| formula | space group | case | functional | result |
|---|---|---|---|---|
| Os3NiSb3As5 | No. 6 | -3% isotropic strain within the (001) plane | PET-OMat-S (machine-learned potential) | volume 18.1 Å³/atom |
| Zr4CoIr3Sb4 | No. 215 | - | MACE-MPA-0 (machine-learned potential) | bulk modulus B0 162 GPa |
| ordered Si0.5Ge0.25Sn0.25 | No. 115 | +2% isotropic strain within the (001) plane | PET-MAD-S 1.6 (machine-learned potential) | volume 24.8 Å³/atom |
| SnGe2O6 | No. 5 | - | TPSS | volume 15.7 Å³/atom |